First-principles data

Compound  Space group  System  Functional  Result
Bi4SI2  C2/m  -  hybrid DFT (HSE06)  calculated least direct gap 0.42 eV
Ag2CdTeI2  Imm2  carriers: electrons  HSE06 with spin-orbit coupling where it matters  mean electron effective mass 0.18 m_e
Mo5Re3  P-4m2  -  DFT-PBEsol  resistivity at 300 K of a square wire 8 nm wide 60.3 μΩ cm
Ba2Ge5Si3O18  P-6  -  r²SCAN+rVV10  formation energy -2.5 eV/atom
LiRhGeO4  Imma  -  DFT (r2SCAN)  volume 10 Å³/atom
W4Os  I4/m  -  DFT (r2SCAN)  volume 16 Å³/atom
Ca2Mg3Hg3  P6_3/mcm  spin-restricted  DFT (r2SCAN)  formation energy -0.3 eV/atom
SrGaGeH  P3m1  -  DFT-PBE  density 4.88 g/cm³; energy above competing phases -36 meV/atom; cohesive energy 3.04 eV/atom